Simulation summary

With HISS + transition-state theory with r²SCAN prefactors, we obtain for F_O in low-density a-InGaZnO₄ (5.53 g/cm³) (mean value over the sites) (remark: a learned potential made the glass; not checked against measurements; a lower hop is often missed; one hop doesn't show how mobile it is) a log10 of the lowest-barrier hop's rate per second (charge +1, F moves to another place, at 100 °C) of -8.0, a log10 of the lowest-barrier hop's rate per second (charge +1, F moves to another place, at 250 °C) of -2.0 and a log10 of the lowest-barrier hop's rate per second (charge +1, F moves to another place, at 400 °C) of 1.4.